formula	space group	functional	lowest optical phonon frequency at Γ (imaginary shown as negative) [cm⁻¹]
Cd2Pt3Si	R-3m, #166	r2SCAN	-53.36